Simulation summary

At the DFT-PBEsol level, ZrV3Co2 (space group Fmm2) shows an isotropic aggregate V$_S$ of 2.463 km s⁻¹ and a Debye temperature from elastic constants of 348.2 K. According to DFT-PBEsol, cubic magnesium peroxide (ε$_{biax}$ = -1.5% in the (001) plane, all other strains zero) has a lowest ω$_{opt}$(Γ) (< 0 if imaginary) of 215.5 cm-1, an average electronic part of the relative permittivity of 3.023 and an isotropically averaged refractive index n(λ → ∞) of 1.739.